Computed values

compound	space group	method	me* [mₑ]
ScSbO3	No. 160	vdW-DF-C09	0.54
KSnAs	No. 156	vdW-DF	0.19